| Crystal | Theory | Valence offset (film less substrate) [eV] | Conduction offset (film less substrate) [eV] |
|---|---|---|---|
| I4mm BaSrTi<sub>2</sub>O<sub>6</sub>(110) [perovskite (100)]/P4mm PbTiO<sub>3</sub>(100) stack | r2SCAN+rVV10 with HSE06 band edges | -0.907 | -0.459 |